cubic RbPbCl3 in Pm-3m, no. 221, at p = 2 GPa; PBE; cell volume per atom: 34.9 Å³/atom
cubic LaAlO3 in Pm-3m, -1% biaxial strain in the (001) plane; PBE; strain-induced change in total energy: 2.717 meV/atom; half-trace of the in-plane stress tensor (compression negative): -3.806 GPa
B2 MgY; rSCAN; calculated E_gap: 0.00 eV
AlB2-type YB2 in P6/mmm; r2SCAN; K_0: 168 GPa
monoclinic Sc5Al2N7 in C2/m, no. 12, biaxially strained by -1.5% in the (001) plane; LAK; calculated smallest direct gap: 1.912 eV
cubic PtCd2 in Fm-3m, no. 225; PBEsol; mean density of states in a window of roughly ±0.2 eV centred on E_F: 0.312 states/eV per atom; avg. Fermi velocity v_F: 10.45 10⁵ m/s; VRH shear modulus G: 15.60 GPa; isotropic Young's modulus in the Voigt–Reuss–Hill (VRH) scheme: 44.55 GPa; C11: 122.8 GPa; C12: 92.04 GPa
hexagonal SrAu5 in P6/mmm, no. 191, uniaxial [0001] strain of +0.75%; WC; mean density of states in a window of roughly ±0.2 eV centred on E_F: 0.332 states/eV per atom
PbSiGe6 in Amm2, -1.6% uniaxial strain along [010]; SCAN (remark: doubtful: the k-mesh, or the interpolation on it, may be too coarse); mean density of states in a window of roughly ±0.2 eV centred on E_F: 0.061 states/eV per atom
tetragonal Ga4P3As in I-42m, no. 121; r2SCAN; K_0: 84 GPa
Li4PCl in R-3m, -3% biaxial strain in the (0001) plane; PBEsol (remark: doubtful); static k value: 15.6
ZrPtSe4 in P2/m; rev-vdW-DF2; minimum optical phonon frequency ω_min at the Γ point (imaginary modes negative): -113.2 cm^-1
Pd2NiB3 in Cmcm; PBEsol; mean density of states in a window of roughly ±0.4 eV centred on E_F: 0.322 states/eV per atom